DFT results

SnO2 (#62) | HSE06 | computed band-gap energy: 3.2 eV; vs lab value: SnO2 (phase not stated): band gap = 3.5 eV (approximate value, undoped n-type)
Sc2AlGe2 (#71) | r²SCAN | elastic stiffness constant C11: 187 GPa | elastic stiffness constant C12: 67.1 GPa | elastic stiffness constant C13: 49.3 GPa | elastic stiffness constant C22: 150 GPa | elastic stiffness constant C23: 47.3 GPa | elastic stiffness constant C33: 192 GPa
Sc5MgAl4 (#123) | r²SCAN (remark: metallic, and in good metals electrons carry most of the heat) | B/G ratio: 1.69 | longitudinal sound velocity: 6.67 km s⁻¹ | transverse wave speed c_T: 3.84 km s⁻¹ | Debye velocity: 4.26 km s⁻¹ | Debye characteristic temperature: 468 K | theoretical minimum κ_L: 1.1 W m⁻¹ K⁻¹
Pd8InAl2 (#12) | r²SCAN | resistivity–mean free path product along the worst axis: 15.1 ×10⁻¹⁶ Ω m²
NaS3 (#14) | r²SCAN | hole eff. mass (17° from [101]): 0.79 m0 | hole effective mass along the b axis: 1.8 m0 | hole eff. mass (17° from [10−1]): 2.5 m0
C16H12FNO2S (#2) | r2SCAN+rVV10 | E(VB) − E(VB−1): 0.18 eV
BaHg3Sb (#107) | r2SCAN+rVV10 | L*: 79 | CIELAB a*: -3 | CIELAB yellow-blue coordinate b*: 2 | chroma in the CIE L*a*b* colour space: 4
K2B2S7 (#15) | r²SCAN | conduction-band density-of-states effective mass: 3.2 m0 | effective density of states for electrons at T = 300 K: 1.4e+20 cm⁻³ | energy offset of the second conduction band from the first: 0.10 eV | m_h*: 2.9 m0 | valence-band density-of-states effective mass: 2.9 m0 | effective density of states for holes at T = 300 K: 1.2e+20 cm⁻³
Mg2MnPuO6 (#146) | r2SCAN+U | magnetic moment at the Mn site: 2.79 Bohr magnetons | magnetic moment at the Pu site: 3.50 Bohr magnetons
Sc2TaWC4 (#10) | r²SCAN | mean Bader effective charge Q_B of Sc: 1.72 e | mean Bader effective charge Q_B of Ta: 2.09 e | mean Bader effective charge Q_B of W: 1.84 e | mean Bader effective charge Q_B of C: -1.84 e
Ca2Ag6Al3 (#167) | r²SCAN | orbital-resolved DOS at E_F for Ca 3d (eV⁻¹ per Ca atom): 0.40 | orbital-resolved DOS at E_F for Ag 4d (eV⁻¹ per Ag atom): 0.045 | orbital-resolved DOS at E_F for Al 3p (eV⁻¹ per Al atom): 0.61
Na3CoH6 (#62) | r²SCAN | number of electrons in occupied 3d states per Co atom: 8.0 | cobalt 3d band centre (filled states only, valence band top at zero): -0.62 eV | number of electrons in occupied 1s states per H atom: 1.4 | hydrogen 1s band centre (filled states only, valence band top at zero): -2.63 eV
Mg2NiTa2O8 (C2/c) | r2SCAN+U | mean Bader effective charge Q_B of Mg: 1.75 e | mean Bader effective charge Q_B of Ni: 1.41 e | mean Bader effective charge Q_B of Ta: 2.98 e | mean Bader effective charge Q_B of O: -1.36 e
Cs2Sb4O7 (#2), Sb-121 Moessbauer spectrometry | r²SCAN | mean isomer shift δ with respect to InSb: -2.06 mm/s
pyrite-type MgO2 | r²SCAN | E(VB) − E(VB−1): 0.00 eV
Ca3MgGa2 (#123) | r²SCAN | plasma frequency: 5.03 eV | square root of the mean-square Fermi velocity: 7.01 ×10⁵ m/s | figure of merit ρ_0λ: 14.5 ×10⁻¹⁶ Ω m² | lowest Drude plasma frequency: 4.60 eV | largest intraband plasma frequency: 5.23 eV | resistivity–mean free path product along the best axis: 13.6 ×10⁻¹⁶ Ω m²
Ba3ZrTi2O9 (#164) | r²SCAN | hole effective mass in the ab plane: 2.0 m0 | hole effective mass along the c axis: 2.1 m0
TaPdGe (#62) | r²SCAN | volume-normalised absorption cross-section of a small spherical particle in water over 400–700 nm: 13 μm²/μm³ | volume-normalised absorption cross-section of a small spherical particle in water over 700–1350 nm: 5.0 μm²/μm³
Ag9Si2O8(NO3) (#1) | r²SCAN | mean Bader effective charge Q_B of Ag: 0.62 e | mean Bader effective charge Q_B of Si: 3.29 e | mean Bader effective charge Q_B of N: 0.88 e | mean Bader effective charge Q_B of O: -1.19 e
Co2MnGa (#123) | r²SCAN | orbital-resolved DOS at E_F for Co 3d (eV⁻¹ per Co atom): 0.82 | orbital-resolved DOS at E_F for Mn 3d (eV⁻¹ per Mn atom): 0.53 | orbital-resolved DOS at E_F for Ga 4s (eV⁻¹ per Ga atom): 0.042 | orbital-resolved DOS at E_F for Ga 4p (eV⁻¹ per Ga atom): 0.16
Sc4Pd2Ga (#166) | r²SCAN | volume-normalised absorption cross-section of a small spherical particle in water over 400–700 nm: 22 μm²/μm³ | volume-normalised absorption cross-section of a small spherical particle in water over 700–1350 nm: 7.0 μm²/μm³
La2Rh4Sn3Ge (#115) | r²SCAN | real part of the relative permittivity at 633 nm: -0.03 | imaginary relative permittivity (2nk) at 633 nm: 13
InTe (#221) | r2SCAN+rVV10 | real part of the relative permittivity at 633 nm: -0.74 | imaginary relative permittivity (2nk) at 633 nm: 12
Tl5Sb2Br12 (#12) | r2SCAN+rVV10 | mean Bader effective charge Q_B of Tl: 0.74 e | mean Bader effective charge Q_B of Sb: 1.41 e | mean Bader effective charge Q_B of Br: -0.54 e